{"compound": "Bi3SbW2O12", "space_group": "Cm", "method": "PET-OMAD-S (machine-learned potential)", "remark": "doubtful: the cell and its end members may not have kept one structure", "energy of mixing from Bi2WO6 and Sb2WO6 in the C2/m structure [meV/atom]": -0.386}
{"compound": "triclinic HgHI", "space_group": "P1", "method": "r²SCAN+D3(BJ)", "volume [Å³/atom]": 30.1}